Calculations on MnMgSi (space group P4/nmm) with LDA (remark: not the ground state; doubtful: it includes the strain energy of another functional's geometry) yield an energy of formation of -0.21 eV/atom. Calculations on Rh2InSn (space group P4/mmm) with PBEsol yield an energy of formation of -0.40 eV/atom. Calculations on Au2CuV (space group I-4m2) with vdW-DF-cx (remark: not the ground state; doubtful: it includes the strain energy of another functional's geometry) yield an energy of formation of 0.10 eV/atom. Calculations on Ni3Zn3Si (space group R-3m) with PBEsol yield an energy of formation of -0.27 eV/atom. Calculations on SnAg2Sb2 (space group R-3m) with r2SCAN yield an energy of formation of 0.18 eV/atom. With PET-MAD-S 1.6 (machine-learned potential), we obtain for Mg2Ga (space group P63/mmc) an energy of formation of -0.05 eV/atom. Measurements on Mg2Ga (P-62c) find a formation enthalpy of -27.2 kJ/mol (derived from measured fusion and liquid mixing enthalpies, fusion and mixing calorimetry). Calculations on Mn3Ge (space group Fm-3m) with LDA (remark: doubtful: it includes the strain energy of another functional's geometry) yield an energy of formation of 0.33 eV/atom. Calculations on YHBrI (space group P6_3mc) with PET-MAD-S 1.6+D3(BJ) (machine-learned potential) yield an energy of formation of -1.75 eV/atom. Calculations on PbBePAs (space group I2_12_12_1) with LDA (remark: doubtful: it includes the strain energy of another functional's geometry) yield an energy of formation of 0.00 eV/atom. With HSE06+D3(BJ), we obtain for CdAlCl4 (space group P-1) an energy of formation of -1.47 eV/atom. With PBEsol, we obtain for MgCaNi2P2 (space group P-3m1) an energy of formation of -0.79 eV/atom. Calculations on CuAlS2 (space group P-4m2) with RPA@r2SCAN yield an energy of formation of -1.10 eV/atom. With r2SCAN, we obtain for MgAuCsTe2 (space group Cmme) an energy of formation of -0.93 eV/atom. With r2SCAN, we obtain for Cd2GeSiN4 (space group I-4) an energy of formation of -0.41 eV/atom. Calculations on SnSi4C (space group Imm2) with LDA+SOC (remark: doubtful: it includes the strain energy of another functional's geometry) yield an energy of formation of 0.37 eV/atom. With r2SCAN, we obtain for Cu3KSSe (space group P3m1) an energy of formation of -0.56 eV/atom. Calculations on Ru3Ti2P2 (space group R3m) with r2SCAN+SOC yield an energy of formation of -0.80 eV/atom. With HSE06, we obtain for Pt2Nb5Ta3 (space group Amm2) an energy of formation of -0.28 eV/atom. Calculations on Sc2CaSrP2O2 (space group Pm) with N12 yield an energy of formation of -1.98 eV/atom. With r2SCAN, we obtain for RuInCsH6 (space group P312) an energy of formation of -0.19 eV/atom. With PBEsol, we obtain for Al4GaAs4Sb (space group Imm2) an energy of formation of -0.32 eV/atom. Calculations on HfTe (space group P6_3mc) with optB88-vdW yield an energy of formation of -0.26 eV/atom. With BEEF-vdW, we obtain for CuPt6Sc (space group P4/mmm) an energy of formation of -0.56 eV/atom. With r2SCAN, we obtain for AgLuFr2Br6 (space group Fm-3m) an energy of formation of -1.90 eV/atom. Calculations on GaPtSr (space group P-6m2) with HSE06 (remark: doubtful: it includes the strain energy of another functional's geometry) yield an energy of formation of -0.85 eV/atom. With PBEsol, we obtain for ZnRu2W (space group Fm-3m) an energy of formation of -0.11 eV/atom. With mBEEF, we obtain for V2ZrN3 (space group P4/nmm) an energy of formation of -1.21 eV/atom. Calculations on VCsOBr4 (space group C2) with HSE06 yield an energy of formation of -1.52 eV/atom. Calculations on AuSrAs (space group P6_3/mmc) with PBEsol yield an energy of formation of -0.93 eV/atom. Calculations on V4Pd (space group Fmmm) with vdW-DF3-opt2 yield an energy of formation of -0.09 eV/atom. Calculations on AuPS2 (space group Cm) with PBEsol+D3(BJ) yield an energy of formation of -0.14 eV/atom. With HSE06, we obtain for Sr3VBiO8 (space group R3m) an energy of formation of -2.30 eV/atom.